Calculated properties

| formula | system | functional | remark | E_act vs. separately adsorbed reactants [eV] |
|---|---|---|---|---|
| reaction Ir(EtCp)(CO)2* + O* → Ir(cyclo[C(CHCH3)CHCHCHCH])(CO)2* + OH* on Ir(111) precovered with 7.4 O per nm² | supercell area of 1.61 nm² | optB88-vdW//rev-vdW-DF2 | the same calculation in rev-vdW-DF2 missed its lab check on clean surfaces' barriers | 1.14 |
| reaction RhCl(CO)2* + B* → Rh(CO)2* + BCl* on the Rh(100) surface | - | RPBE//rev-vdW-DF2 | - | 0.71 |
| reaction RuCl2(CO)3* + O* → RuCl2(CO)2* + CO2* on Ru(0001) precovered with 10.1 O per nm² | supercell area of 1.59 nm² | optB88-vdW//rev-vdW-DF2 | the same calculation in rev-vdW-DF2 missed its lab check on clean surfaces' barriers; the barrier may be too high, as the path starts above the reactants' lowest state; the barrier may be too low, as DFT didn't follow the whole path; a lower path may have been missed; DFT didn't follow the whole path | 2.11 |
| reaction of adsorbed MoF6 with adsorbed BH2 to form adsorbed MoF5 and BH2F on Mo(111) | - | rev-vdW-DF2 | this method missed its lab check; the path may rise further; only an estimate, as no saddle converged | 0.28 |
| the reaction Al(CH3)3* + ZrI4* → Al(CH3)3I* + ZrI3* on Al-terminated D023-ZrAl3(110) | - | optB88-vdW//rev-vdW-DF2 | the same calculation in rev-vdW-DF2 missed its lab check; close to its periodic image, so may depend on the cell's size; the path's real top is probably higher; only an estimate, as no saddle converged | 1.69 |